## Na3NiH5 [P4/nmm]
r²SCAN results
net magnetization: 0.0 μB/atom

## Li3AuO2 [Ibam]
r²SCAN results
V/N: 11 Å³ per atom

## Li5CuN2 [P6/mmm]
HSE results
net magnetization: 0.0 μB/atom

## vacancy-ordered double perovskite Cs2HfBr6 [Fm-3m], gap: HSE06, wavelength: 589, thickness: 500
an independent-particle absorption spectrum (r2SCAN+rVV10, shifted to HSE06's gap) results
computed absorption onset relative to the band gap: 0.15 eV
real refractive index (589 nm): 1.93
589 nm birefringence: 0.000